Calculated properties

r2SCAN+rVV10 on r2SCAN geometries predicts that the recoil ejection of N from the surface of N/Cu(110) at a coverage of 5.6 atoms/nm² (N recoil perpendicular to and away from the surface, outermost site, 4 N–Cu surface bonds, cell area 0.72 nm², 0 K) (remark: the same calculation in r2SCAN missed its lab check on differences between elements' cohesive energies) has a frozen-atom removal energy (to take neutral N far away with every atom frozen) of 5.32 eV.
r2SCAN+rVV10 on r2SCAN geometries predicts that the recoil ejection of HfBr from the surface of (-111) facet of monoclinic HfO$_2$ with an added HBr loading of 0.8 per nm² on the formerly bare surface (outward normal recoil on the HfBr moiety as a whole, bridging ligands shared with neighbours included, surface coordination 6 Hf-O/2 Br-Hf, Hf 2.03 Å down from the highest atom, 1.31 nm² surface cell, 0 K) (remark: not checked against measurements) has a frozen-atom removal energy (to take neutral HfBr far away with every atom frozen) of 24.28 eV.
r2SCAN+rVV10 on r2SCAN geometries predicts that the recoil ejection of AlF2 from the surface of rearranged form of amorphous Al2O3 with OH, then modified (added HF: 7.2 per nm²) (kick along the outward normal to the group AlF2 as a whole, which has 1 Al-O and 2 Al-F bonds to the surface and whose Al lies 1.99 Å below the highest atom, 1.11 nm² cell at 0 K) (remark: not checked against measurements; a learned potential made the glass) has a frozen-atom removal energy (to take neutral AlF2 far away with every atom frozen) of 9.83 eV.
PBEsol on r2SCAN geometries predicts that the recoil ejection of GeH from the surface of Si$_{0.5}$Ge$_{0.5}$(100) surface whose Si–Ge dimers bear OH at Si and H at Ge, zigzagging across the row (GeH recoiling as a unit along the outward normal, bound to the surface by 3 Ge–Si bonds, its Ge initially 2.14 Å below the uppermost atom, 1.22 nm² supercell at 0 K) (remark: not checked against measurements) has a frozen-atom removal energy (to take neutral GeH far away with every atom frozen) of 6.21 eV.
r2SCAN+rVV10 on r2SCAN geometries predicts that the recoil ejection of MoBr from the surface of Br/Mo(110) at a coverage of 1.2 atoms/nm² (kick along the outward normal to the group MoBr as a whole with ligands that it shared with its neighbours, which has 10 Mo-Mo and 2 Br-Mo bonds to the surface and whose Mo lies 2.09 Å below the highest atom, 0.84 nm² cell at 0 K) (remark: the same calculation in r2SCAN missed its lab check on differences between elements' cohesive energies) has a frozen-atom removal energy (to take neutral MoBr far away with every atom frozen) of 8.86 eV.
r2SCAN meta-GGA predicts that the recoil ejection of F from the surface of initially clean Ge(100)-p(2×2) (asymmetric dimers) with 12.5 F/nm² added (T = 0 K, cell area A = 1.28 nm², outward recoil ⊥ surface, outermost F bound to 1 surface Ge) (remark: this method missed its lab check on differences between elements' cohesive energies) has a frozen-atom removal energy (to take neutral F far away with every atom frozen) of 4.91 eV.